| crystal | system | functional | quadrupole coupling constant CQ(²⁷Al) [MHz] | net spin within the atom's Voronoi cell [electrons] |
|---|---|---|---|---|
| 2H-AlN | missing nitrogen atom next to a sulfur-for-nitrogen substitution, charge +1, spin 1/2, about C1 symmetry, nucleus: Al with 3 N at 1.87 to 1.89 Å, 3.12 Å from the atom with the most spin | r2SCAN on HSE06 geometries | 10.3 | 0.155 |